Computed values

| Crystal | Case | Theory | Remark | Result |
|---|---|---|---|---|
| antiparallel PtSe2 bilayer undergoing an interlayer translation from the AbC AcB to the AbC BaC registry | under a vertical pressure of 4 GPa, sites lettered from the bottom, anions in capitals | DFT-LDA | not checked against measurements | lattice constant (fixed at the lone layer's) 3.679 Å; change in the electrostatic potential step (vacuum above minus below) -277.4 mV; switchable 2D polarization (half the magnitude of the change in the vertical dipole per area) 1.228 pC/m; sliding barrier 73.03 meV per unit cell; sliding barrier per area 6.232 meV/Å²; peak interlayer shear stress 1456 MPa |
| Sc substituting for Al at the 180° domain wall on (10-10) in wurtzite AlN | the zigzag inversion boundary IDB*, at +2% biaxial strain across the polar axis, charge 0, one defect per 93 Å² of wall, wall moving held flat | PBEsol on r2SCAN+rVV10 geometries | not checked against measurements | barrier for the wall to step through the defect (easier direction) 2.177 eV; barrier for the wall to step through the defect (harder direction) 2.328 eV; highest overall climb for the wall to pass the defect (easier direction) 2.422 eV; highest overall climb for the wall to pass the defect (harder direction) 2.434 eV; barrier for the same area of wall without the defect 2.288 eV |
| second intermediate in the aqueous cleavage of the Si-P bond of SiH2(OH)-PH2 (a cluster model of phosphorus-doped silicon) by F⁻ | 3 further explicit waters, etchant at 1 mol/L, associative path; at this point: with the bond broken and a new group on the center | ωB97M-V/SMD//B3LYP-D4 | - | intrinsic atomic orbital charge on the central Si 1.43 e; intrinsic atomic orbital charge on the leaving P -0.61 e; Si-F Wiberg bond order (new bond) 0.59 |
| bare amorphous Al2O3 | bis(ethylcyclopentadienyl)ruthenium adsorbed, 1.11 nm² cell | r2SCAN+rVV10 | includes a rearrangement of the surface; one patch of a glass that a learned potential made | shortest distance from the molecule's C to the surface's Al 2.55 Å; net Bader charge of the adsorbed molecule 0.08 e |
| Mo(OH) adspecies on the Si termination of Mo5Si3(110) | - | rev-vdW-DF2 | this method missed its lab check | formation energy (against Mo(s), H2O(g) and H2(g)) -0.07 eV |
| Y2Si2O7 with an amorphous structure | reaction Y-O + H2O → Y-OH + H-O of one molecule with one Y-O bond, at one 2.31 Å bond picked as typical, with the attacked Y bonded to 7 O, and the leaving O to 1 Si and 2 Y at angles of 87° and 127° to the bond | r2SCAN+rVV10 | not checked against measurements; a learned potential made the glass; other bonds change too; the search is unsure in glasses with a metal | energy of the molecule beside the bond before it reacts (relative to the free gas and the empty glass) -0.22 eV |
| O-site N in amorphous In-Zn mixed oxide ([In]:[Zn] = 1:5) | at an O site originally bonded to Zn at 1.96 Å, Zn at 1.98 Å, Zn at 2.00 Å, In at 2.23 Å | HSE | a learned potential made the glass; not checked against measurements, and a related check on crystals missed; a single hole may be bound too weakly; one site in one model | effective correlation energy U 0.35 eV |
| methylated a-SiO2 slab modeling SiOCH, bearing 2.8 Si-CH3 groups and 1.4 OH groups per nm² | reaction O-H* + AlH3(NMe3) → O-AlH2(NMe3)* + H2 (AlH3(NMe3) = trihydrido(trimethylamine)aluminium), 1.45 nm² cell | r2SCAN+rVV10 | one patch of a glass that a learned potential made; the slab may have a lower form | Bader charge of the reacting O atom at the transition state -1.56 e; Bader charge of the reacting Al atom at the transition state 2.40 e |
| the gas-phase dissociative ionization e⁻ + ZrCl4(CO) → ZrCl4⁺ + CO + 2 e⁻ | - | r2SCAN-D4//ωB97X-D3(BJ) | not checked against measurements | thermochemical threshold energy at 0 K 11.35 eV |
| gas-phase reaction SiH2(NMe2)2 + H2O → SiH2(NMe2)(OH) + HNMe2 | - | ωB97M-V//PBE0-D3(BJ) | not checked against measurements; the barrier from the reactants' complex may be much higher | activation enthalpy at 298 K (one step, from separated reactants) 61.2 kJ/mol; Gibbs energy of activation at 298 K and 1 bar (one step, from separated reactants) 109 kJ/mol; Gibbs energy of activation at 500 K and 1 bar (one step, from separated reactants) 141 kJ/mol; Gibbs energy of activation at 700 K and 1 bar (one step, from separated reactants) 173 kJ/mol |
| glassy InGaZnO4 | In atom (bonded to 6 O; 3.10 Å from the defect) at interstitial H (charge +1; as a hydroxyl; nearest metals Zn at 2.5 Å, Zn at 2.5 Å, In at 2.6 Å, In at 2.8 Å and In at 3.1 Å) | HSE06 on r2SCAN geometries | such values missed their lab check, which had only other elements; a learned potential made the glass; includes a lasting rearrangement of the glass | quadrupole coupling C_Q of ¹¹⁵In -95 MHz |
| clean Ru(0001) | ordered monolayer of the carboxylic acid C11H5F17O2 (R-COOH → RCOO* + ½ H2, R = 1H,1H,2H,2H-perfluorodecyl), 2.27 molecules per nm², 1 per cell | rev-vdW-DF2 | not checked against measurements | reaction energy per molecule (from the uncoated surface and the gas, negative if favourable) -1.83 eV; reaction energy per area (from the uncoated surface and the gas, negative if favourable) -4.1 eV/nm²; work function of the uncoated surface 5.34 eV |
| the gas-phase reaction Al(CH3CH(CH3)O)(CH3)2 + Si(NH2)(OSiH3)3 → Al(CH3)2(NH2) + Si(OSiH3)3(OCH(CH3)2) | second reactant: a molecular model of an amino group on oxide; surface modeled: silicon oxynitride | PBE0-D3(BJ)//ωB97X-D3(BJ) | not checked against measurements | reaction enthalpy at 298 K -6.3 kJ/mol |
| 3L-MoS2 with AbA/CaC/AbA stacking order | sites lettered from the bottom, anions in capitals, doped by two symmetric gates, carriers at 300 K, atoms held fixed | DFT-LDA | not checked against measurements | share of the carriers on layer 1 from the bottom with 3×10¹³ holes per cm² 0.24; share of the carriers on layer 2 from the bottom with 3×10¹³ holes per cm² 0.52; share of the carriers on layer 3 from the bottom with 3×10¹³ holes per cm² 0.24; share of the carriers on layer 1 from the bottom with 1×10¹³ holes per cm² 0.23; share of the carriers on layer 2 from the bottom with 1×10¹³ holes per cm² 0.55; share of the carriers on layer 3 from the bottom with 1×10¹³ holes per cm² 0.23 |
| clean (-111)-oriented monoclinic ZrO2 surface | surface Zr atom (bonded to 6 O, and to F of the adsorbate; 1.3 Å below the adsorbate-free surface's top heavy atom; one of 2 alike) beside reacted SiF4 (split into F3Si (on O and Zr) and F (on Zr)), coverage 0.75 per nm² | PBEsol ΔSCF on r2SCAN+rVV10 geometries | its lab check passed, but had no case like this; other products may be lower; less sure for a transition metal in a compound | core-level Zr 3d5/2 binding-energy shift (relative to the substrate's own line) 0.12 eV |
| an interstitial O2 molecule in amorphous Ga2O3 | Fermi level at the conduction band minimum, against O2 gas | r²SCAN | a learned potential made the glass; not checked against measurements, and a related check on crystals missed; without dispersion | standard deviation over sites beside voids of the formation energy (charge 0) 0.46 eV; standard deviation over sites beside voids of the formation energy (charge -1) 0.53 eV; standard deviation over sites beside voids of the formation energy (charge -2) 0.36 eV |